{"compound": "low-density a-InGaZnO4 (ρ = 5.24 g/cm³)", "system": "O atom (bonded to 1 In, 1 Ga and 1 Zn at 1.81 to 2.08 Å), pristine structure from quench run 1", "method": "LAK on r²SCAN geometries", "remark": "such values missed their lab check; a learned potential made the glass", "quadrupole coupling C_Q of ¹⁷O [MHz]": -4.37}
{"compound": "amorphous mixed oxide of indium, gallium and zinc in the atomic proportions 2:1:1", "system": "O atom (bonded to 3 In and 1 Ga; to 2 In and 1 Ga without the defect; 2.83 Å from the defect) at interstitial H (charge -1; as H on metal; nearest metals Ga at 1.6 Å, In at 2.1 Å, Ga at 2.9 Å, Ga at 3.3 Å and Ga at 3.7 Å)", "method": "HSE06 on r²SCAN geometries", "remark": "such values missed their lab check; a learned potential made the glass; usually not the lowest form at this charge; includes a lasting rearrangement of the glass", "quadrupole coupling C_Q of ¹⁷O [MHz]": 3.40}